Task: estimate the DFT (LDA) result for the (100) surface of Pt2CuIn (I4/mmm) (8.1 Å film) (remark: doubtful: it includes the strain energy of another functional's geometry).
Answer: surface energy γ 1.92 J m⁻²

Q: What does r²SCAN+rVV10 give for a neutral gold monovacancy (next to 2 Au and 10 Cu) in monoclinic Au5Cu7 (C2/m) (36-atom cell, Au-rich growth conditions) (remark: doubtful: it includes the strain energy of another functional's geometry)?
A: The E_form is 1.59 eV.

Task: estimate the BEEF-vdW result for monoclinic Ga2I3(1 0 0) (P21/c) (12.8 Å thick film).
Answer: CBM depth below vacuum 3.72 eV

Task: estimate the vdW-DF-cx result for the (010) surface of ZrGe (Cmcm) (20.1 Å film).
Answer: work function Φ 3.21 eV